Calculated properties

crystal; symmetry; system; theory; result
orthorhombic WRuIr2; Amm2; -; PET-OMat-S (machine-learned potential); softest optical mode frequency at q = 0 (negative if unstable) 95.80 cm⁻¹
MgAgAs-type TiPtGe; -; -3% isotropic strain within the (110) plane; r2SCAN; "softest optical mode frequency at q = 0 (negative if unstable) 197.8 cm⁻¹; mean high-frequency relative permittivity 17.27; long-wavelength index of refraction (isotropic average) 4.155"
orthorhombic Pb2HfTiO6; Imm2; at 12 gigapascals; SevenNet-l3i5+D3(BJ) (machine-learned potential); softest optical mode frequency at q = 0 (negative if unstable) 44.12 cm⁻¹
Sr2AgAs; R-3m; -; r2SCAN; "softest optical mode frequency at q = 0 (negative if unstable) 61.09 cm⁻¹; Tr(κL)/3 at 300 K 0.937 W m⁻¹ K⁻¹; κL (⊥ c, 300 K) 1.037 W m⁻¹ K⁻¹; c-axis component of the lattice thermal conductivity tensor at 300 K 0.736 W m⁻¹ K⁻¹; average κL at 300 K (isotopically pure) 0.938 W m⁻¹ K⁻¹"
MgZn7O8; P3m1; -3% biaxial strain in the (0001) plane; PBEsol; softest optical mode frequency at q = 0 (negative if unstable) 82.63 cm⁻¹
CaScP; P4/nmm; -; PET-MAD-S 1.6 (machine-learned potential); softest optical mode frequency at q = 0 (negative if unstable) 156.7 cm⁻¹
tetragonal ordered Mg0.2Zn0.8O; I4/m; -; SevenNet-l3i5 (machine-learned potential); softest optical mode frequency at q = 0 (negative if unstable) 133.9 cm⁻¹
orthorhombic NbV2Si6; C222; -; PBEsol; "softest optical mode frequency at q = 0 (negative if unstable) 150.1 cm⁻¹; dimensionless electron–phonon coupling λel-ph 0.345; electronic mean free path at T = 300 K 5.159 nm"